V2Be4O9 (P-4), temperature: 300, grain: 20; Boltzmann equation in PET-MAD, on a structure that the potential relaxed and DFT didn't; mean lattice thermal conductivity at 300 K by the Boltzmann equation in a learned potential 24.67 W/(m K); lattice thermal conductivity in its best direction at 300 K by the Boltzmann equation in a learned potential 27.75 W/(m K); lattice thermal conductivity in its worst direction at 300 K by the Boltzmann equation in a learned potential 23.13 W/(m K); ratio of the best direction's lattice thermal conductivity to the worst's at 300 K by the Boltzmann equation in a learned potential 1.20; mean lattice thermal conductivity with one isotope of each element at 300 K by the Boltzmann equation in a learned potential 24.71 W/(m K); mean width of the phonons, as a share of their frequency, at 300 K by the Boltzmann equation in a learned potential 0.59 %
Rh3GaO6 (R3); r2SCAN; shear modulus 104 GPa; Young's modulus 273 GPa
ordered Hg0.25Zn0.75 (Pnma); r2SCAN; density 9.50 g/cm³; cohesive energy 1.12 eV/atom; states at Fermi level 0.234 per eV per atom
antiperovskite Sc3InB (Pm-3m), spin-orbit: if heavy; linear response in r2SCAN; electron-phonon coupling λ 0.61